compound & system & theory & remark & result \\
\hline
Hf₀.₅Zr₀.₅O₂:Y (Pca2₁, 12.5% cation-site substitution, 3.12% of O sites vacant for charge balance) & (001) film at -2% biaxial strain, one quasi-random Hf14Zr14Y4O62 cell, lowest unconstrained path found for polarization reversal in 32 formula units & HSE06 on r²SCAN+rVV10 geometries & - & calculated bandgap energy (at the transition state) 5.2 eV \\
antipolar o-ZrO₂ (Pbca) with 3.12% of cation sites occupied by Sr and 6.25% by Nb & stress-free, one quasi-random Zr29Nb2SrO64 cell & DFT-r2SCAN & not checked against measurements & calculated bandgap energy (counting any defect levels) 3.5 eV \\